DFT results

Formula & Symmetry & System & Functional & Remark & κph at T = 200 K [W m⁻¹ K⁻¹] & κph at T = 400 K [W m⁻¹ K⁻¹] & κph at T = 600 K [W m⁻¹ K⁻¹] \\
\hline
C & Fd-3m, cubic & substitutional Pd (PdC), q = +1, 1 unpaired spin, defect density 1e20 cm⁻³, without phonon-carrier scattering & HSE06 (partly with r2SCAN force constants) + T-matrix and Boltzmann transport & the same calculation in r2SCAN missed its lab check on dopants that give free carriers; leaves out scattering by the defect's spin or reorientation; rough, as its spin state depends on the k-points & 532 & 430 & 406 \\
rutile SnO2 & - & F on the O site (FO), defects of charge +1 at 1×10²⁰ cm⁻³, no scattering by free electrons or holes, mean over crystal directions & r2SCAN + T-matrix and Boltzmann transport & this method missed its lab check on dopants that give free carriers; the defect's scattering is probably a little low & 69.3 & 31.0 & 19.9 \\